compound; symmetry; system; method; result
MgLaSn; I4/mmm; -; HISS; electronic density of states near the Fermi level (within about 0.2 eV) 0.383 states/eV per atom
Cs4HClBr2; P2/m; neutral Br vacancy defect (Vac_Br) (site 2 of 2), relative to the pure elements, supercell of 32 atoms; r²SCAN; formation energy E_f 4.41 eV
MgTi4Rh5; P4/mmm; (110) surface, 6.6 Å film; optB88-vdW; computed band gap 0.00 eV
ordered Ta0.75Nb0.25Co2; P-4m2; neutral Ta vacancy defect (Vac_Ta) (next to 12 Co and 4 Ta), cell size N_atoms = 24; PBEsol; "electronic density of states near the Fermi level (within about 0.4 eV) 1.425 states/eV per atom; spin polarisation of the electronic states near the Fermi level -7.13 %; net spin magnetization integrated over the cell 2.68 μB; highest spin magnetic moment among all atomic sites 0.199 μB"
MgZrRhCu; F-43m; Hf-on-Zr substitution (Hf_Zr), substitution level 1/8; r²SCAN; "a 6.377 angstrom; ⟨d⟩ from the doped site to its 8 NNs 2.736 angstrom; volumetric strain based on volume per atom -0.274 %"
ScPS4; P-1; -; r2SCAN+D3(BJ); volume per atom 21.7 Å³ per atom
TiNb2Ga2; P4/mbm; Zr-on-Ti substitution (Zr_Ti), substitution level 1/6; HSEsol; electronic density of states near the Fermi level (within about 0.4 eV) 0.539 states/eV per atom
Pt2Te3; C2/m; Al-on-Pt substitution (Al_Pt) (next to 3 Pt and 3 Te), substitution level 1/12; r²SCAN; "a 6.990 angstrom; b lattice parameter 4.035 angstrom; cell length c 17.87 angstrom; ⟨d⟩ from the doped site to its 6 NNs 2.702 angstrom; volumetric strain based on volume per atom 0.526 %"